First-principles data

Task: estimate the LAK on r2SCAN geometries result for an O atom (bonded to 3 In and 1 Ga; 3.35 Å from the defect) at interstitial H (charge -1; as a hydroxyl; nearest metals Ga at 2.5 Å, In at 2.7 Å, In at 2.9 Å, In at 2.9 Å and Zn at 3.0 Å) in amorphous InGaZnO4 (remark: such values missed their lab check; a learned potential made the glass; it may ionize in a larger cell; metals trap two of the electrons, and in HSE06 such forms are almost never as stable as charge +1; includes a lasting rearrangement of the glass).
Answer: ¹⁷O C_Q 1.96 MHz